Simulation summary

Compound, Space group, Theory, Remark, Result
Ca2YMoO6, C2/m, r2SCAN+U, has imaginary modes; without LO-TO splitting, highest phonon wavenumber at q = 0 (without LO–TO splitting) 776 1/cm
Ca5MnSe6, C2/m, r2SCAN+rVV10, -, vibrational free energy F_vib at T = 50 K 27 meV atom⁻¹; vibrational free energy F_vib at T = 100 K 23 meV atom⁻¹; vibrational free energy F_vib at T = 200 K 3 meV atom⁻¹; vibrational free energy F_vib at T = 298 K -29 meV atom⁻¹; vibrational free energy F_vib at T = 600 K -169 meV atom⁻¹; vibrational free energy F_vib at T = 1000 K -415 meV atom⁻¹